Simulation summary

Crystal & Symmetry & System & Theory & Remark & Result \\
\hline
Ta$_5$N$_6$ & P6$_3$/mcm & diffusion of interstitial fluorine, fastest direction: [001], at 1 bar HF and 1 bar H$_2$, dilute limit, compound formation neglected & RPBE + harmonic transition-state theory on rescaled r2SCAN geometries and vibrations & not checked against measurements; the real crystal is probably full of vacancies, unlike this ideal one; one saddle of the network is mostly a move of host atoms, with an assumed prefactor & log₁₀[Φ/(atoms m⁻¹ s⁻¹)] at 100 °C -54.8; log₁₀[Φ/(atoms m⁻¹ s⁻¹)] at 400 °C -22.8; log₁₀[Φ/(atoms m⁻¹ s⁻¹)] at 800 °C -7.9 \\
monoclinic gallium oxide & - & C$_\text{O}$-Fe$_\text{Ga}$, charge +3, spin 2, on the Ga site with 6 O at a mean 2.00 Å and the O site with 3 Ga at a mean 1.87 Å, about Cs symmetry, nucleus: Fe with 3 O at 1.97 to 2.15 Å and 1 C at 2.49 Å, part of the defect and with the most spin & HSE06 & - & spin density integrated over the atom's Voronoi cell 3.673 electrons; s contribution to the site's PAW-sphere spin magnetisation 0.032 electrons; site-projected net spin of p character (PAW sphere) 0.046 electrons; atomic d spin population ρ$_d$ (PAW sphere) 3.509 electrons \\